Calculated properties

According to MEAM (force field), TiV₃ (Cmcm) (remark: doubtful: it relaxed to a cell whose proportions differ from the given one's by over 8%) has a lowest zone-center optical phonon frequency (negative if imaginary) of 165.8 1/cm.
According to PBEsol, Ca₃IrIn₃Ge₂ (P6̄2m) has a lowest zone-center optical phonon frequency (negative if imaginary) of 86.39 1/cm.
At the MACE-MPA-0 (machine-learned potential) level, YNi₂Zn₄ (P4₂/mnm) shows a lowest zone-center optical phonon frequency (negative if imaginary) of 70.73 1/cm.
At the PBEsol level, CdZn₂S₂Te (P3m1) shows a lowest zone-center optical phonon frequency (negative if imaginary) of 42.53 1/cm.
According to MACE-MPA-0 (machine-learned potential), Fe₃Co₂ (I4/mmm) has a lowest zone-center optical phonon frequency (negative if imaginary) of 160.8 1/cm.
According to SevenNet-0 (machine-learned potential), Ba2PtSi (R3m) has a lowest zone-center optical phonon frequency (negative if imaginary) of 36.83 1/cm.
At the SevenNet-l3i5 (machine-learned potential) level, Sc6MnGa5 (Immm) shows a lowest zone-center optical phonon frequency (negative if imaginary) of -33.51 1/cm.
At the PET-OMAD-S (machine-learned potential) level, RuRh2Pt (I-4m2) shows a lowest zone-center optical phonon frequency (negative if imaginary) of 162.8 1/cm.
At the PET-OMat-S (machine-learned potential) level, ZrTiCoPd (P4mm) shows a lowest zone-center optical phonon frequency (negative if imaginary) of 94.58 1/cm.
According to MACE-MPA-0 (machine-learned potential), LuCuO₃ (Pnma) has a lowest zone-center optical phonon frequency (negative if imaginary) of 62.20 1/cm.
At the MACE-MPA-0+D3(BJ) (machine-learned potential) level, Cs5CuSb2 (R-3m) shows a lowest zone-center optical phonon frequency (negative if imaginary) of 26.02 1/cm.
According to SevenNet-l3i5 (machine-learned potential), La₂Rh₂Pd (P4/mbm) has a lowest zone-center optical phonon frequency (negative if imaginary) of 23.78 1/cm.